Simulation summary

Q: What does DD-r2SCAN give for In on Hf's site next to interstitial H in monoclinic HfO2 (P21/c) (net spin 0 μB at charge 0 and 1 μB at charge -1) (remark: one charge is never the lowest (negative U))?
A: The E(0/−) - E_VBM is 6.13 eV and the E_CBM - E(0/−) is 0.45 eV.

Task: estimate the r2SCAN+rVV10 result for the reaction O-Si(SiCl3)Cl2* + N2H4 → O-Si(SiCl3)Cl(NHNH2)* + HCl (co-reactant's ligand exchange; following O-H* + Si2Cl6 → O-Si(SiCl3)Cl2* + HCl; the grafted Si is bonded to one O of the surface; SiCl3 = trichlorosilyl) on hydroxylated α-cristobalite SiO2(101) (single silanols, 4.9 OH/nm²) (cell area 1.63 nm²) (remark: the saddle covers only part of the step).
Answer: zero-point energy correction to the activation barrier from the adsorbed state -0.04 eV and vibrational zero-point contribution to the saddle-point energy relative to the reactants at infinite separation 0.08 eV